We ran HSE06 on r2SCAN geometries on an O atom (bonded to 4 Zn; 2.86 Å from the defect) at an O vacancy (charge 0; the missing O was bonded to 2 In and 2 Zn; nearest metals Zn at 1.7 Å, In at 1.9 Å, In at 2.3 Å, Zn at 2.3 Å and Zn at 2.9 Å) in amorphous indium zinc oxide with an atomic In:Zn ratio of 1:5 (remark: such values missed their lab check; a learned potential made the glass; it may ionize in a larger cell; the sign means little, as η is near 1) and found that its electric quadrupole coupling constant C_Q of the O-17 nucleus is -2.11 MHz.
When an O atom (bonded to 1 In and 3 Zn; 3.61 Å from the defect) at an O vacancy holding one H (charge -1; as H on metal; the missing O was bonded to 1 In and 3 Zn; nearest metals Zn at 2.0 Å, Zn at 2.2 Å, In at 2.2 Å, Zn at 2.4 Å and Zn at 3.2 Å) in amorphous In-Ga-Zn oxide (In:Ga:Zn = 2:1:3) is calculated with LAK on r2SCAN geometries (remark: such values missed their lab check; a learned potential made the glass; it may ionize in a larger cell; metals trap two of the electrons, and in HSE06 such forms are almost never as stable as charge +1), the electric quadrupole coupling constant C_Q of the O-17 nucleus is -1.23 MHz.